DFT results

Task: estimate the r²SCAN+rVV10 result for BaSCl in Immm.
Answer: D_calc 3.55 g/cm³, E_hull (compound itself excluded from the hull) 37 meV per atom and E_coh 4.51 eV/atom

Q: What does r²SCAN+U+rVV10 give for MgVO3 in Cmcm?
A: The D_calc is 2.97 g/cm³ and the E_hull (compound itself excluded from the hull) is 24 meV per atom.

Q: What does DFT (r2SCAN) give for Sr2Cu6P5 (strontium copper phosphide) in I4/mmm?
A: The magnetization M is 0.00 μ_B/atom.

Q: What does r²SCAN+rVV10 give for the (211) surface of Cu4Te3S in Pmn21?
A: The surface energy σ is 0.47 J/m^2.

Q: What does diffusion Monte Carlo on cohesion (with LDA's fixed nodes) give for ZrSeS in P3m1?
A: The cohesive energy E_coh from diffusion quantum Monte Carlo is 5.513 eV/atom.

Q: What does DFT (r2SCAN) give for the Mn-Pd-Cu compound MnPd3Cu4 in Immm?
A: The heat of formation is -0.22 eV/atom.

Q: What does AMSET (on r²SCAN's bands) give for KSmO2 in R-3m?
A: The electron mobility (μ_e) of the cell's absorber is 29.1 cm2/V·s and the hole mobility (μ_h) of the cell's absorber is 4.6 cm2/V·s.

Q: What does hybrid DFT (HSE06) give for Zn2SiSe4 in I-4?
A: The calculated E_gap is 2.77 eV.